Task: estimate the PBEsol on HSE06 geometries result for Ca on Ga's site next to Fe on Ga's site in wurtzite GaN (space group P63mc) (charge +1, spin 5/2, about Cs symmetry, nucleus: Fe with 4 N at 1.83 to 1.94 Å, part of the defect and with the most spin) (remark: the ground state is unsure; not a gapped ground state in this method).
Answer: Voronoi spin population of the atom 3.117 electrons

Q: What does PBEsol on HSE06 geometries give for the (V_O + Cu_Zn) complex in wurtzite ZnO (charge 0, spin 1/2, about Cs symmetry, nucleus: Cu with 3 O at 1.91 to 1.95 Å, part of the defect and with the most spin) (remark: this charge is never the stable one; not a gapped ground state in this method)?
A: The Voronoi spin population of the atom is 0.457 electrons.

Task: estimate the r²SCAN on HSE06 geometries result for Al on Si's site next to B on C's site in 4H-SiC (space group P63mc) (4H polytype, charge +1, spin 1/2, on the hexagonal site of Si and the quasi-cubic site of C, about Cs symmetry, nucleus: Si with 3 C at 1.86 to 1.90 Å and 1 B at 1.96 Å, 1.96 Å from the atom with the most spin, mean of 2 alike) (remark: this charge is never the stable one; probably depends on the cell's size; a mean over unlike nuclei or directions).
Answer: Voronoi spin population of the atom 0.023 electrons

Task: estimate the PBEsol on HSE06 geometries result for a Ge_P center in zinc-blende GaP (charge 0, spin 1/2, about C1 symmetry, nucleus: P with 4 Ga at 2.36 to 2.39 Å, 3.81 Å from the atom with the most spin) (remark: sensitive to the k-mesh).
Answer: Voronoi spin population of the atom 0.042 electrons

Q: What does r²SCAN on HSE06 geometries give for C on Al's site next to F on O's site in α-Al2O3 (space group R-3c) (charge +3, spin 1/2, about C1 symmetry, nucleus: O with 4 Al at 1.87 to 2.06 Å, 2.43 Å from the atom with the most spin)?
A: The Voronoi spin population of the atom is 0.186 electrons.

Task: estimate the r²SCAN on HSE06 geometries result for the (V_B + Si_B) complex in cubic BN (charge 0, spin 1, about Cs symmetry, nucleus: B with 4 N at 1.51 to 1.58 Å, 4.1 Å from the atom with the most spin, mean of 2 alike).
Answer: Voronoi spin population of the atom -0.003 electrons

Q: What does PBEsol on HSE06 geometries give for an Os_Ga center in monoclinic Ga2O3 (charge +2, spin 3/2, on the Ga site with 6 O at a mean 2.00 Å, about Cs symmetry, nucleus: Os with 6 O at 1.92 to 2.00 Å, part of the defect and with the most spin)?
A: The Voronoi spin population of the atom is 1.861 electrons.

Task: estimate the PBEsol on HSE06 geometries result for Au on Si's site next to Bi on Si's site in diamond cubic Si (space group Fd-3m) (charge -1, spin 1/2, about C1 symmetry, nucleus: Au with 3 Si at 2.35 to 2.38 Å and 1 Bi at 2.78 Å, part of the defect, 2.38 Å from the atom with the most spin).
Answer: Voronoi spin population of the atom 0.143 electrons

Task: estimate the r²SCAN on HSE06 geometries result for Y on Hf's site next to interstitial Li in monoclinic HfO2 (space group P21/c) (charge -1, spin 1/2, about C1 symmetry, nucleus: Hf with 7 O at 2.05 to 2.26 Å, 5.62 Å from the atom with the most spin) (remark: this charge is never the stable one).
Answer: Voronoi spin population of the atom 0.013 electrons

Q: What does HSE give for Mg on Hf's site next to Ta on Hf's site in HfZrO4 (space group Pc) (polar orthorhombic phase, Hf and Zr in alternate (001) planes, charge 0, spin 1/2, about C1 symmetry, nucleus: Ta with 7 O at 1.87 to 2.26 Å, part of the defect, 3.76 Å from the atom with the most spin)?
A: The Voronoi spin population of the atom is 0.000 electrons and the net s-electron spin within the atom's projector augmented-wave sphere is -0.001 electrons.

Q: What does r²SCAN on HSE06 geometries give for N on O's site next to Zn on In's site in bixbyite In2O3 (space group Ia-3) (charge +1, spin 1/2, on the In site with 6 O at a mean 2.19 Å, about C1 symmetry, nucleus: In with 5 O at 2.12 to 2.24 Å and 1 N at 2.29 Å, 2.29 Å from the atom with the most spin)?
A: The Voronoi spin population of the atom is -0.003 electrons.

Task: estimate the HSE result for a Cr_Ti center in anatase TiO2 (charge +2, spin 1, about Cs symmetry, nucleus: Cr with 6 O at 1.62 to 2.06 Å, part of the defect and with the most spin) (remark: a lower, rearranged state exists; the ground state is unsure).
Answer: Voronoi spin population of the atom 1.092 electrons, net s-electron spin within the atom's projector augmented-wave sphere 0.004 electrons, l = 1 component of the spin population in the atom's PAW sphere 0.007 electrons and Nd↑ − Nd↓ in the atom's PAW sphere 1.086 electrons

Task: estimate the PBEsol on HSE06 geometries result for an Y_Zr center in zircon (ZrSiO4) (charge +1, spin 1, about C1 symmetry, nucleus: Y with 8 O at 2.20 to 2.61 Å, part of the defect, 2.61 Å from the atom with the most spin).
Answer: Voronoi spin population of the atom 0.003 electrons

Task: estimate the PBEsol on HSE06 geometries result for the (P_Ge + Hf_Ge) complex in quartz-type GeO2 (charge 0, spin 1/2, about C1 symmetry, nucleus: P with 4 O at 1.53 to 1.56 Å, part of the defect, 3.55 Å from the atom with the most spin) (remark: this charge is never the stable one).
Answer: Voronoi spin population of the atom 0.003 electrons

Task: estimate the r²SCAN on HSE06 geometries result for Ag on Si's site in β-Si3N4 (space group P63/m) (charge -1, spin 1, about Cs symmetry, nucleus: Ag with 4 N at 2.02 to 2.08 Å, part of the defect and with the most spin).
Answer: Voronoi spin population of the atom 0.607 electrons

Task: estimate the PBEsol on HSE06 geometries result for Cd on Si's site in zinc-blende SiGe (space group F-43m) (an ordered alloy, charge -1, spin 1/2, about Cs symmetry, nucleus: Ge with 3 Si at 2.36 to 2.39 Å and 1 Cd at 2.52 Å, 4.14 Å from the atom with the most spin, mean of 2 alike) (remark: sensitive to the k-mesh).
Answer: Voronoi spin population of the atom 0.031 electrons

Task: estimate the PBEsol on HSE06 geometries result for the (Cu_i + S_O) complex in low quartz (SiO2) (charge 0, spin 1/2, about C1 symmetry, nucleus: Si with 3 O at 1.63 to 1.66 Å, 1 Cu at 2.26 Å and 1 S at 2.42 Å, 2.26 Å from the atom with the most spin) (remark: this charge is never the stable one).
Answer: Voronoi spin population of the atom 0.161 electrons

Q: What does r²SCAN on HSE06 geometries give for the (C_i + Ge_C) complex in cubic C (space group Fd-3m) (charge +1, spin 1/2, about C1 symmetry, nucleus: C with 3 C at 1.30 to 1.44 Å, part of the defect and with the most spin)?
A: The Voronoi spin population of the atom is 0.499 electrons.

Task: estimate the PBEsol on HSE06 geometries result for Ca on Zr's site next to a vacancy of O in monoclinic ZrO2 (space group P21/c) (charge -1, spin 1/2, on the O site with 3 Zr at a mean 2.09 Å, about C1 symmetry, nucleus: Zr with 6 O at 2.04 to 2.26 Å, with the most spin).
Answer: Voronoi spin population of the atom 0.317 electrons

Task: estimate the PBEsol on HSE06 geometries result for a Mn_Sn center in cassiterite (SnO2) (charge 0, spin 3/2, about D2h symmetry, nucleus: Sn with 6 O at 2.05 to 2.09 Å, 3.67 Å from the atom with the most spin, mean of 4 alike).
Answer: Voronoi spin population of the atom 0.002 electrons

Q: What does DD-PBE0 on HSE06 geometries give for the (H_i + Si_Ga) complex in zinc-blende GaAs (charge +1, spin 1/2, about C3v symmetry, nucleus: Ga with 4 As at 2.44 to 2.46 Å, 6.8 Å from the atom with the most spin, mean of 3 alike) (remark: this charge is never the stable one)?
A: The Voronoi spin population of the atom is 0.008 electrons.

Task: estimate the r²SCAN on HSE06 geometries result for the (V_In + N_P) complex in ZB InP (charge -2, spin 1/2, about Cs symmetry, nucleus: P with 4 In at 2.56 to 2.58 Å, 4.06 Å from the atom with the most spin, mean of 2 alike).
Answer: Voronoi spin population of the atom 0.043 electrons

Task: estimate the r²SCAN on HSE06 geometries result for F on O's site next to N on O's site in hexagonal La2O3 (space group P-3m1) (charge -1, spin 1/2, on the O site with 6 La at a mean 2.73 Å and the O site with 4 La at a mean 2.39 Å, about Cs symmetry, nucleus: O with 4 La at 2.32 to 2.46 Å, 2.46 Å from the atom with the most spin, mean of 2 alike) (remark: this charge is never the stable one; the defect's images may have set the spin's place).
Answer: Voronoi spin population of the atom 0.057 electrons

Q: What does DD-PBE0 on HSE06 geometries give for the (S_Ge + Ga_Ge) complex in diamond-cubic Ge (at the measured lattice, charge 0, spin 1/2, about C3v symmetry, nucleus: Ge with 4 Ge at 2.45 Å, 6.11 Å from the atom with the most spin, mean of 6 alike) (remark: the cell is far too small for this state; sensitive to the k-mesh)?
A: The Voronoi spin population of the atom is 0.012 electrons.

Task: estimate the PBEsol on HSE06 geometries result for the (Ti_Mg + Ga_Mg) complex in cubic MgO (space group Fm-3m) (charge -1, spin 1, about C2v symmetry, nucleus: Ti with 6 O at 2.16 to 2.28 Å, part of the defect and with the most spin).
Answer: Voronoi spin population of the atom 1.603 electrons

Task: estimate the PBEsol on HSE06 geometries result for the (Ti_Hf + P_Si) complex in tetragonal HfSiO4 (space group I41/amd) (charge -1, spin 1, about Cs symmetry, nucleus: P with 4 O at 1.51 to 1.56 Å, part of the defect, 3.17 Å from the atom with the most spin).
Answer: Voronoi spin population of the atom 0.007 electrons

Q: What does PBEsol on HSE06 geometries give for the (V_O + Al_Y) complex in cubic Y2O3 (space group Ia-3) (charge +1, spin 1/2, on the Y site with 6 O at a mean 2.28 Å, about C1 symmetry, nucleus: Y with 5 O at 2.20 to 2.39 Å, 4.04 Å from the atom with the most spin)?
A: The Voronoi spin population of the atom is 0.184 electrons.

Q: What does r²SCAN on HSE06 geometries give for the (H_i + Hf_Al) complex in wurtzite AlN (space group P63mc) (charge +1, spin 1/2, about Cs symmetry, nucleus: Al with 4 N at 1.88 to 1.90 Å, 3.91 Å from the atom with the most spin, mean of 2 alike) (remark: this charge is never the stable one)?
A: The Voronoi spin population of the atom is 0.014 electrons.